AlN (wurtzite), Ca content 16.7% and Hf content 16.7% of cation sites ((0001) film, equibiaxial strain +3%, one SQS realization, cell contents Al₃₂Ca₈Hf₈N₄₈) was studied in r²SCAN+rVV10 (remark: this method missed its lab check), where its kt² equals 23.9 %.

the gas-phase reaction Al(CH3CH(CH3)O)(CH3)2 + Si(NH2)(OSiH3)3 → Al(NHSi(OSiH3)3)(CH3CH(CH3)O)(CH3) + CH4 (second reactant: a molecular model of an amino group on oxide; surface modeled: silicon oxynitride) was studied in ωB97X-D3(BJ), where its H-C bond length in the second product (bond formed by the reaction) equals 1.10 Å and its H–C Mayer bond order in the second product (new bond) equals 1.00.

the first transition state in the aqueous cleavage of the Ge-Si bond of Ge(OSiH3)3-SiH3 (a cluster model of SiGe under its native oxide) by HF2⁻ (3 further explicit waters, etchant at 1 mol/L, associative path; at this point: Ge-F forms and 2 H transfers) was studied in ωB97M-V/SMD//B3LYP-D4, where its Ge-Si Wiberg bond order (bond to the leaving group) equals 0.91, its IAO net charge q(Ge) of the central atom equals 1.30 e, its leaving-silicon IAO charge equals 0.47 e and its Ge-F Wiberg bond order (forming bond) equals 0.08.

An O atom (bonded to 3 In and 1 Ga at 1.93 to 2.30 Å) in amorphous In-Ga oxide (In:Ga = 3:1) (defect-free, quenched sample 1) was studied in LAK on r²SCAN geometries (remark: such values missed their lab check; a learned potential made the glass), where its ¹⁷O quadrupole coupling constant (C_Q) equals 2.52 MHz.

the aqueous conversion of [Co(O2)(H2O)5]⁺ (octahedral, quintet, ligand bound by 1 O) to [Co(O2)(H2O)4]⁺ (octahedral, quintet, ligand bound by 2 O) (balanced by liquid water; ligand, in any protonation state: peroxide) was studied in r²SCAN-D4/SMD//B3LYP-D4 with no outer waters (remark: not checked against measurements; a ligand is largely a radical, so the oxidation state is only formal), where its ΔG⦵ at 25 °C equals -0.6 kJ/mol.

Within RPBE//rev-vdW-DF2, CH₃CNCH₃(ads) → CH₃CNCH₂(ads) + H(ads) on NiSi(111) with mixed Ni/Si termination (remark: not checked against measurements) is found to have a reaction energy with each species adsorbed separately of 0.37 eV.

Within PBEsol + defect scattering theory, a cobalt-on-silicon substitution in NbSi₂ (niobium disilicide) (P6₂22) (remark: not checked against measurements; the functionals differ widely) is found to have an orientationally averaged specific residual resistivity (dilute limit) of 75.5 μΩ cm per at.%.

Within DD-PBE0 on HSE06 geometries, a boron interstitial in BN (boron nitride) (F4̄3m) (charge +2, spin 1/2, about C3v symmetry, nucleus: B with 4 N at 1.55 to 1.59 Å, 2.48 Å from the atom with the most spin) (remark: this charge is never the stable one) is found to have an isotropic hyperfine parameter a for ¹¹B of 16.0 MHz, a ¹¹B anisotropic hyperfine constant b (A∥ = a + 2b) of 1.30 MHz, a ¹¹B nuclear quadrupole coupling eQV_zz/h of -0.43 MHz and a site spin magnetisation (Voronoi-cell integration) of 0.017 electrons.